* Cr1 Si1(101) surface (space group P4/nmm, no. 129), 10.3 Å thick film: PBEsol density of states within about 0.2 eV of the Fermi energy 0.457 states/eV per atom
* As2 Co1 Mo1 (space group P6₃/mmc, no. 194): PBEsol density of states within about 0.2 eV of the Fermi energy 0.502 states/eV per atom, G_VRH 102.7 GPa, Young's modulus (Voigt–Reuss–Hill average) 262.0 GPa, elastic modulus C11 281.9 GPa, elastic modulus C12 132.9 GPa, elastic modulus C13 145.1 GPa
* Am1 Cl3 (space group P6₃/m, no. 176): PBEsol (remark: doubtful) density of states within about 0.2 eV of the Fermi energy 1.855 states/eV per atom, spin polarization around the Fermi energy 100 %
* Ga1 Hf5(010) surface (space group Cmmm, no. 65), 13.1 Å thick film: r²SCAN density of states within about 0.2 eV of the Fermi energy 1.390 states/eV per atom
* SrLaIr2Ge4 (space group Amm2), (010) surface, 11.0 Å film: optB88-vdW density of states within about 0.2 eV of the Fermi energy 0.593 states/eV per atom
* Li2 N2 U1 (space group P3̄m1, no. 164): PBEsol+SOC density of states within about 0.2 eV of the Fermi energy 0.856 states/eV per atom, max. atomic spin moment m_s 1.114 μB, max. abs. orbital moment on a single atom 1.330 μB
* Co2 Ir1(112̄0) surface (space group P6̄m2, no. 187), 3.9 Å thick film: PBEsol (remark: not the ground state) density of states within about 0.2 eV of the Fermi energy 1.386 states/eV per atom, spin polarization around the Fermi energy -33.74 %, max. atomic spin moment m_s 1.929 μB
* Co1 Fe5 Pt4(110) surface (space group Pmmm, no. 47), 4.3 Å thick film: PBEsol+SOC density of states within about 0.2 eV of the Fermi energy 0.939 states/eV per atom, max. atomic spin moment m_s 3.101 μB, max. abs. orbital moment on a single atom 0.118 μB
* Yb3Co (space group Pnma), (100) surface, 7.1 Å film: HSE06 density of states within about 0.2 eV of the Fermi energy 0.585 states/eV per atom
* Cu3 Ir1 Rh3(0001) surface (space group P6₃/m, no. 176), 8.6 Å thick film: optB88-vdW density of states within about 0.2 eV of the Fermi energy 1.188 states/eV per atom
* Co4 Fe4 Ni5(100) surface (space group I4/m, no. 87), 13.4 Å thick film: PBEsol density of states within about 0.2 eV of the Fermi energy 0.995 states/eV per atom, spin polarization around the Fermi energy -67.91 %, max. atomic spin moment m_s 3.080 μB
* C2 Ca1 Co1 Fe1 (space group I4̄m2, no. 119): PBEsol density of states within about 0.2 eV of the Fermi energy 0.425 states/eV per atom
* Hg1 In4 Te3(010) surface (space group P2/c, no. 13), 8.7 Å thick film: r²SCAN+D3(BJ)-ATM density of states within about 0.2 eV of the Fermi energy 0.333 states/eV per atom
* Au1 Sb1 Sn2(101̄0) surface (space group R3̄m, no. 166), 6.1 Å thick film: PBEsol density of states within about 0.2 eV of the Fermi energy 0.396 states/eV per atom
* Ni3 Rh1 Si2(010) surface (space group Pmc2₁, no. 26), 20.7 Å thick film: HSE06 density of states within about 0.2 eV of the Fermi energy 0.183 states/eV per atom
* YNiCuZn (space group R3m), (11-20) surface, 4.1 Å film: HSE06 density of states within about 0.2 eV of the Fermi energy 0.404 states/eV per atom
* Au1 Ca3 Ge2 In3(101̄0) surface (space group P6̄2m, no. 189), 19.0 Å thick film: HSE06 density of states within about 0.2 eV of the Fermi energy 0.234 states/eV per atom
* In1 Nb1 Zr2, film with its surfaces parallel to the (110) planes, ~12 Å thick, outermost In replaced by Sn: HSE06 density of states within about 0.2 eV of the Fermi energy 0.841 states/eV per atom
* Al4 Cu1 Pd1 Y2(010) surface (space group Amm2, no. 38), 10.6 Å thick film: HSE06 density of states within about 0.2 eV of the Fermi energy 0.334 states/eV per atom
* Co1 Cu5 Y6(001) surface (space group Immm, no. 71), 14.4 Å thick film: r²SCAN density of states within about 0.2 eV of the Fermi energy 0.709 states/eV per atom
* Al2 O5 V1(001) surface (space group Cmcm, no. 63), 14.3 Å thick film: r²SCAN density of states within about 0.2 eV of the Fermi energy 0.091 states/eV per atom, spin polarization around the Fermi energy 100 %, max. atomic spin moment m_s 0.907 μB
* TaMo (space group Pmmm), (110) surface, 11.7 Å film: BEEF-vdW density of states within about 0.2 eV of the Fermi energy 0.743 states/eV per atom
* Co4 Cu1 Ni1(112̄0) surface (space group P3m1, no. 156), 7.4 Å thick film: SOGGA density of states within about 0.2 eV of the Fermi energy 1.131 states/eV per atom, spin polarization around the Fermi energy -74.79 %, max. atomic spin moment m_s 1.900 μB
* Au2 Cu1 Pd2 (space group C2/m, no. 12): r²SCAN density of states within about 0.2 eV of the Fermi energy 0.316 states/eV per atom